r2SCAN+rVV10//rev-vdW-DF2 predicts that the reaction HCOOH* → COOH* + H* on Mo(110) precovered with 1.8 CH2CHCHCH2 per nm² (1.12 nm² cell) (remark: the same calculation in rev-vdW-DF2 missed its lab check on clean surfaces' barriers; the layer has a lower arrangement that the search missed; the barrier may be too high, as the path starts above the reactants' lowest state) has an activation barrier relative to the adsorbed reactant of 0.30 eV, an Ea,rev (from separately adsorbed products) of 1.10 eV and a ΔΔE_TS (covered − clean, each vs. gas phase) of -0.04 eV.
RPBE//rev-vdW-DF2 predicts that BH₃* → BH₂* + H* on Ru(0001) with 3.1 Me-amd per nm² (1.59 nm² cell, Me-amd: N,N'-dimethylacetamidinate) has an activation barrier relative to the adsorbed reactant of 0.21 eV and an Ea,rev (from separately adsorbed products) of 0.20 eV.